Calculated properties

| formula | system | functional | remark | result |
|---|---|---|---|---|
| H interstitial in amorphous SnO$_{2}$ | simulation cell of 156 atoms, sample ID 1, Fermi level at the conduction band bottom, energies vs. ½H$_{2}$ | HISS | a learned potential made the glass; not checked against measurements; includes a lasting rearrangement of the glass | formation energy of a hydroxyl with two nearby trapped electrons at the most stable site in charge state -1 -1.05 eV |
| interstitial H in non-crystalline In-Si oxide of metal ratio In:Si = 5:1 | simulation cell of 155 atoms, sample ID 4, Fermi level at the conduction band bottom, energies vs. ½H$_{2}$ | r²SCAN | a learned potential made the glass; not checked against measurements; the trap may ionise in a larger cell; includes a lasting rearrangement of the glass | formation energy of a hydroxyl with two nearby trapped electrons at the most stable site in charge state -1 0.16 eV |
| interstitial H in amorphous In-Sn oxide (In:Sn = 5:1) | 155-atom sample no. 1, Fermi level at the conduction band minimum, against ½H2 | HSE06 (relaxed in HSE06) | a learned potential made the glass; not checked against measurements | defect formation energy at the lowest-energy site, q = +1 -1.77 eV; minimum E$_{form}$ over sites (q = -1, non-hydride structures omitted at q = -1) 1.19 eV |
| interstitial H in amorphous In-Si-Zn oxide (In:Si:Zn = 3:1:2) | 145-atom sample no. 1, Fermi level at the conduction band minimum, against ½H2 | DD-PBE0 | a learned potential made the glass; not checked against measurements; includes a lasting rearrangement of the glass | formation energy of a hydroxyl with two nearby trapped electrons at the most stable site in charge state -1 0.01 eV |
| hydrogen interstitial (H_i) in a-In-Hf-Zn-O with In:Hf:Zn = 3:1:2 | simulation cell of 145 atoms, sample ID 3, Fermi level at the conduction band bottom, energies vs. ½H$_{2}$ | HSE06 (relaxed in HSE06) | a learned potential made the glass; not checked against measurements | defect formation energy at the lowest-energy site, q = +1 -0.91 eV; minimum E$_{form}$ over sites (q = -1, non-hydride structures omitted at q = -1) 0.38 eV |
| hydrogen interstitial (H_i) in a-In-Sn-Zn-O with In:Sn:Zn = 4:1:1 | simulation cell of 150 atoms, sample ID 6, Fermi level at the conduction band bottom, energies vs. ½H$_{2}$ | r²SCAN | a learned potential made the glass; not checked against measurements; the trap may ionise in a larger cell | formation energy of a hydroxyl with two nearby trapped electrons at the most stable site in charge state -1 0.55 eV |
| hydrogen interstitial (H_i) in a-In-Sn-Zn-O with In:Sn:Zn = 1:1:1 | simulation cell of 150 atoms, sample ID 6, Fermi level at the conduction band bottom, energies vs. ½H$_{2}$ | HSE | a learned potential made the glass; not checked against measurements | defect formation energy at the lowest-energy site, q = +1 -1.43 eV; minimum E$_{form}$ over sites (q = -1, non-hydride structures omitted at q = -1) 1.32 eV; formation energy of a hydroxyl with two nearby trapped electrons at the most stable site in charge state -1 0.30 eV |
| interstitial H in non-crystalline Sn-Zn oxide of metal ratio Sn:Zn = 1:2 | simulation cell of 154 atoms, sample ID 3, Fermi level at the conduction band bottom, energies vs. ½H$_{2}$ | r²SCAN | a learned potential made the glass; not checked against measurements; includes a lasting rearrangement of the glass | formation energy of a hydroxyl with two nearby trapped electrons at the most stable site in charge state -1 -0.08 eV |
| oxygen vacancy (V_O) in amorphous indium zinc oxide with In:Zn = 5:1 | simulation cell of 174 atoms, sample ID 5, Fermi level at the conduction band bottom, energies vs. ½O$_{2}$ | HSE06 (relaxed in HSE06) | a learned potential made the glass; not checked against measurements; corrected for the glass's own relaxation | defect formation energy at the lowest-energy site, q = +2 1.14 eV |
| hydrogen interstitial (H_i) in a-In-Al-Zn-O with In:Al:Zn = 3:1:2 | simulation cell of 154 atoms, sample ID 6, Fermi level at the conduction band bottom, energies vs. ½H$_{2}$ | HSE | a learned potential made the glass; not checked against measurements; includes a lasting rearrangement of the glass | formation energy of a hydroxyl with two nearby trapped electrons at the most stable site in charge state -1 -0.02 eV |
| interstitial H in non-crystalline Sn-Zn oxide of metal ratio Sn:Zn = 1:1 | simulation cell of 155 atoms, sample ID 6, Fermi level at the conduction band bottom, energies vs. ½H$_{2}$ | HSE06 (relaxed in HSE06) | a learned potential made the glass; not checked against measurements | defect formation energy at the lowest-energy site, q = +1 -1.17 eV; minimum E$_{form}$ over sites (q = -1, non-hydride structures omitted at q = -1) 0.93 eV |